First-principles data

optB88-vdW//r2SCAN+rVV10 run on clean Cu(111) surface, reaction C4H9S* + NH3 → BuSH + NH2* at a full inhibitor layer of butanethiol (bound by BuSH → C4H9S* + ½ H2; 6.1 per nm²), in-plane cell area 1.48 nm² (remark: r2SCAN+rVV10 missed its lab check on layers' densities and losses; a higher saddle may lie on the way; other bonds change too) finished: largest barrier from a minimum on the path itself = 1.08 eV